Simulation summary

Formula, Space group, Case, Theory, Result
CuFrO₂, Cmcm, -, DFT-HSE06, lattice parameter a 5.586 Å; lattice parameter b 12.24 Å; c 5.414 Å; density 5.717 g/cm^3; average nearest-neighbor distance 2.113 Å; smallest interatomic separation 1.813 Å
ZnPt₉Ti₂, P4/mmm, "Ir atom occupying a Pt lattice site (Ir_Pt) (site 4 of 4), 1/18 substitution", DFT-PBEsol, lattice parameter a 3.889 Å; c 11.62 Å; average distance from the impurity site to the 12 nearest atoms 2.726 Å; ΔV_atom/V_atom -0.293 %